DFT results

Formula, Space group, Theory, Bulk modulus K [GPa]
MnB2TiO6, #148, DFT-PBEsol, 149